DFT results

r2SCAN+rVV10 gives trigonal Cs3Tl2MgBr9 in P-3m1 an E_form of -1.46 eV/atom.